First-principles data

alpha-quartz SiO2 (space group P3221), F on O's site next to a vacancy of Si, charge -1, C1 symmetry by DFT-r2SCAN => F-Si bond distance at the defect site 1.571 Å, O-O bond distance at the defect site 1.479 Å, net μ_spin 0 μB